First-principles data

r2SCAN predicts that Zn3Ag2Ba2 (C2/m) has a width of hyperbolic range of 0.00 eV and a mean interband ε2 from 800 to 2500 nm of 36. r2SCAN predicts that CuIrRh6 (C2/m) has a width of hyperbolic range of 0.00 eV and a mean interband ε2 from 800 to 2500 nm of 136.